First-principles data

amorphous InGaZnO4 of low density (5.53 g/cm³), Zn atom (bonded to 4 O and 1 H; to 5 O without the defect; 1.77 Å from the defect) at an O vacancy holding one H (charge +1; as H on metal; the missing O was bonded to 1 In, 1 Ga and 1 Zn; nearest metals Ga at 1.7 Å, Zn at 2.0 Å, In at 2.3 Å, Ga at 2.8 Å and Ga at 3.3 Å) by HSE06 on r2SCAN geometries (remark: such values missed their lab check; a learned potential made the glass; includes a lasting rearrangement of the glass) → ⁶⁷Zn NQCC (C_Q) 18.1 MHz
In-Ga-Zn oxide (amorphous, 2:2:1 metal atomic ratio), Zn atom (bonded to 4 O; to 5 O without the defect; 2.36 Å from the defect) at interstitial H (charge +1; as a hydroxyl; nearest metals Ga at 2.3 Å, Ga at 2.3 Å, Zn at 2.4 Å, Zn at 2.5 Å and In at 2.6 Å) by LAK on r2SCAN geometries (remark: such values missed their lab check; a learned potential made the glass; includes a lasting rearrangement of the glass) → ⁶⁷Zn NQCC (C_Q) 23.6 MHz
non-crystalline In-Zn oxide of metal composition In:Zn = 1:3, Zn atom (neighbours O at 1.91, 1.94, 1.96 and 1.98 Å; nearest metal Zn at 2.91 Å; 2.41 Å from the defect) at interstitial H (charge +1; as a hydroxyl; nearest metals Zn at 2.4 Å, Zn at 2.4 Å, Zn at 2.5 Å, Zn at 2.9 Å and Zn at 2.9 Å) by LAK on r2SCAN geometries (remark: such values missed their lab check; a learned potential made the glass) → ⁶⁷Zn NQCC (C_Q) 7.8 MHz, η (EFG) 0.39
non-crystalline In-Zn oxide of metal composition In:Zn = 1:2, Zn atom (bonded to 4 O at 1.90 to 1.98 Å), pristine, quenched model 2 by r2SCAN with semicore states (remark: such values missed their lab check; a learned potential made the glass) → ⁶⁷Zn NQCC (C_Q) 18.0 MHz
In-Ga-Zn oxide (amorphous, 1:3:6 metal atomic ratio), Zn atom (bonded to 5 O; 3.50 Å from the defect) at an O vacancy holding one H (charge -1; as H on metal; the missing O was bonded to 1 Ga and 2 Zn; nearest metals Ga at 1.5 Å, Zn at 1.7 Å, Zn at 1.8 Å, Zn at 2.7 Å and Ga at 3.3 Å) by r2SCAN meta-GGA (remark: such values missed their lab check; a learned potential made the glass; metals trap two of the electrons, and in HSE06 such forms are almost never as stable as charge +1; the sign means little, as η is near 1) → ⁶⁷Zn NQCC (C_Q) 13.4 MHz, η (EFG) 0.94
In-Ga-Zn oxide (amorphous, 4:2:3 metal atomic ratio), Zn atom (bonded to 4 O at 1.90 to 2.09 Å), pristine, quenched model 5 by LAK on r2SCAN geometries (remark: such values missed their lab check; a learned potential made the glass) → ⁶⁷Zn NQCC (C_Q) -32.7 MHz
amorphous In-Zn oxide (In:Zn = 1:1), Zn atom (bonded to 4 O; 2.69 Å from the defect) at interstitial H (charge -1; as a hydroxyl; nearest metals In at 2.6 Å, Zn at 2.6 Å, In at 2.6 Å, Zn at 2.7 Å and In at 2.9 Å) by r2SCAN meta-GGA (remark: such values missed their lab check; a learned potential made the glass; it may ionize in a larger cell; metals trap two of the electrons, and in HSE06 such forms are almost never as stable as charge +1) → ⁶⁷Zn NQCC (C_Q) 23.8 MHz, η (EFG) 0.47
non-crystalline Ga-Zn oxide of metal composition Ga:Zn = 1:5, Zn atom (with a share of the trapped electrons; neighbours O at 1.95 and 1.96 Å; H at 2.00 Å; nearest metal Zn at 2.46 Å; 1.44 Å from the defect) at an O vacancy holding one H (charge -1; as H on metal; the missing O was bonded to 4 Zn; nearest metals Zn at 1.4 Å, Zn at 1.6 Å, Zn at 1.8 Å, Zn at 2.2 Å and Zn at 3.6 Å) by HSE06 on r2SCAN geometries (remark: such values missed their lab check; a learned potential made the glass; metals trap two of the electrons, and in HSE06 such forms are almost never as stable as charge +1) → ⁶⁷Zn NQCC (C_Q) 31.2 MHz, η (EFG) 0.60
non-crystalline In-Zn oxide of metal composition In:Zn = 1:5, Zn atom (bonded to 4 O at 1.96 to 2.12 Å), pristine, quenched model 1 by r2SCAN meta-GGA (remark: such values missed their lab check; a learned potential made the glass) → ⁶⁷Zn NQCC (C_Q) -15.5 MHz, η (EFG) 0.88
In-Ga-Zn oxide (amorphous, 1:1:2 metal atomic ratio), Zn atom (bonded to 5 O; 3.41 Å from the defect) at an O vacancy (charge 0; the missing O was bonded to 2 In and 2 Zn; nearest metals Zn at 1.7 Å, In at 2.2 Å, In at 2.6 Å, Zn at 3.0 Å and Ga at 3.1 Å) by HSE06 on r2SCAN geometries (remark: such values missed their lab check; a learned potential made the glass) → ⁶⁷Zn NQCC (C_Q) 29.9 MHz